Simulation summary

monoclinic SrCa₄O₅ (space group C2/m), La on the Ca site (LaCa), 4i, frac. coords. 0.4 0 0.6, growth conditions minimizing the defect's E_form | r2SCAN with HSE06 band edges (remark: further charges may be stable) | formation energy with the Fermi level at midgap -1.22 eV